DFT results

Sr₂NiH₅ (I4mm, no. 107)
functional: r²SCAN+rVV10
density of states within about 0.2 eV of the Fermi energy: 0.239 states/eV per atom

Y₄HfRh₅ (P4/mmm, no. 123)
functional: r²SCAN+D3(BJ)
density of states within about 0.2 eV of the Fermi energy: 0.457 states/eV per atom

V₃Mo₂Cr₄ (P3̄m1, no. 164)
functional: HSE06 hybrid DFT
density of states within about 0.2 eV of the Fermi energy: 0.426 states/eV per atom

CaAu₃Zn₃, (0001) slab, ≈10-Å-thick layer with the outermost Ca substituted by La, indices in the ordered crystal's lattice basis
functional: r2SCAN meta-GGA
remark: doubtful
density of states within about 0.2 eV of the Fermi energy: 0.326 states/eV per atom

ω-titanium, (101̄1) facet, 11.4 Å thin film
functional: r2SCAN meta-GGA
density of states within about 0.2 eV of the Fermi energy: 1.280 states/eV per atom

Ir₂CoZn, (100) slab, ≈9 Å thick, Co → Mn substitution at the outermost Co sites
functional: DFT (PBEsol)
remark: doubtful
density of states within about 0.2 eV of the Fermi energy: 0.974 states/eV per atom
spin polarization near E_F: 11.26 %
largest on-site spin moment: 3.600 μB

V₃Cr₂Ru (P4/mmm, no. 123)
functional: GAM
density of states within about 0.2 eV of the Fermi energy: 0.716 states/eV per atom

Fe8Co2Si (C2/m), (100) surface, 13.7 Å film
functional: r²SCAN+rVV10
density of states within about 0.2 eV of the Fermi energy: 0.546 states/eV per atom
spin polarization near E_F: -47.45 %
largest on-site spin moment: 3.056 μB